Calculated properties

r2SCAN run on Be₅Au/Ge(111) Schottky junction finished: interface energy = 0.33 J/m²
r2SCAN run on LaIr₂/Ge(001) Schottky junction finished: interface energy = 0.08 J/m²